Computed values

Calculations on Y_W in free-standing monolayer 2H-WS2 with HSE06 (remark: a further charge may be stable) yield a ground-state charge for electron chemical potential at midgap of -1 e, a maximum stable charge state of 0.00 e and a stable charge state, min. of -2 e. With r2SCAN+rVV10, we obtain for the Mo_S + V_S pair on opposite faces of a free-standing 2H-MoS2 monolayer a ground-state charge for electron chemical potential at midgap of 0.00 e. Calculations on chlorine atom replacing sulfur in a free-standing 1T-ZrS2 monolayer with HSE06 yield a ground-state charge for electron chemical potential at midgap of 1 e, a maximum stable charge state of 1 e and a stable charge state, min. of 0.00 e. Calculations on Bi adatom on free-standing monolayer InSe with HSE06 yield a ground-state charge for electron chemical potential at midgap of 1 e, a maximum stable charge state of 1 e and a stable charge state, min. of 0.00 e. Calculations on selenium atom replacing sulfur in a free-standing 1T-SnS2 monolayer with rev-vdW-DF2 yield a ground-state charge for electron chemical potential at midgap of 0.00 e. Calculations on the N_Se + V_Se pair on opposite faces of a free-standing 2H-WSe2 monolayer with HSE06 yield a ground-state charge for electron chemical potential at midgap of 0.00 e, a maximum stable charge state of 1 e and a stable charge state, min. of -1 e. Calculations on a vacancy on an outer site of S in free-standing monolayer TiS3 with HSE06 yield a ground-state charge for electron chemical potential at midgap of 0.00 e and a one and only stable charge state of 0.00 e. Calculations on As on B's site in free-standing monolayer h-BN with rev-vdW-DF2 yield a ground-state charge for electron chemical potential at midgap of 0.00 e. With rev-vdW-DF2, we obtain for Cl on S's site in free-standing monolayer 1T-HfS2 a ground-state charge for electron chemical potential at midgap of 1 e. Calculations on Pd_Se in free-standing monolayer 2H-MoSe2 with rev-vdW-DF2 yield a ground-state charge for electron chemical potential at midgap of 0.00 e. Calculations on Pt on S's site in free-standing monolayer 1T-PtS2 with dielectric-dependent range-separated hybrid r2SCAN yield a ground-state charge for electron chemical potential at midgap of 0.00 e, a maximum stable charge state of 1 e and a stable charge state, min. of -1 e. Calculations on an adatom of H on free-standing monolayer phosphorene with r2SCAN+rVV10 yield a ground-state charge for electron chemical potential at midgap of 0.00 e. With rev-vdW-DF2, we obtain for bismuth atom replacing selenium in a free-standing 1T-PtSe2 monolayer a ground-state charge for electron chemical potential at midgap of 0.00 e. With HSE06, we obtain for an adatom of N on free-standing monolayer 2H-MoTe2 a ground-state charge for electron chemical potential at midgap of 0.00 e, a maximum stable charge state of 1 e and a stable charge state, min. of -1 e. With HSE06, we obtain for the Sn-vacancy defect in suspended monolayer SnSe with the puckered, black-phosphorus-like structure a ground-state charge for electron chemical potential at midgap of -2 e, a maximum stable charge state of 0.00 e and a stable charge state, min. of -2 e.